Calculated properties

ZnAu10Mg6 (P-31m, no. 162)
functional: r²SCAN
mean interband ε2 from 800 to 2500 nm: 61

SnPd15Y4 (P4/mmm, no. 123)
functional: r²SCAN
mean interband ε2 from 800 to 2500 nm: 21

Y2Ni2B2CN (P4mm)
functional: r²SCAN
mean interband ε2 from 800 to 2500 nm: 18

Pt2ZrSc3 (Pmc21, no. 26)
functional: r²SCAN
mean interband ε2 from 800 to 2500 nm: 28